Calculated properties

wurtzite GaN in P63mc, interstitial Ti, charge +1, spin 3/2, about C3v symmetry, nucleus: Ga with 4 N at 1.84 to 2.05 Å and 1 Ti at 2.34 Å, 2.34 Å from the atom with the most spin, mean of 3 alike | DD-PBE0 on HSE06 geometries (remark: the ground state is unsure; the isotropic part lacks core polarization) | isotropic hf interaction constant a of ⁶⁹Ga: 58.6 MHz | axial hyperfine coupling constant b of ⁶⁹Ga (with A∥ = a + 2b): 6.43 MHz